DFT results

crystal  case  method  remark  stable charge with the Fermi level at the VBM of amorphous In3GaZn2O8 [e]  stable charge with the Fermi level at the CBM of amorphous In3GaZn2O8 [e]
substitutional Al on an In site near the amorphous Al2O3/amorphous In3GaZn2O8 interface  distance to interface 1 = 2.3 Å, in a-In3GaZn2O8, O coordination number 5  r2SCAN  one site in one model; shallow levels aren't counted  1  0.00
substitutional Zn on an Hf site near the amorphous HfO2/amorphous In3GaZn2O8 interface  distance to interface 2 = 0.9 Å, in a-HfO2, O coordination number 8  TASK  one site in one model; shallow levels aren't counted; includes a wider rearrangement of the stack  2  -2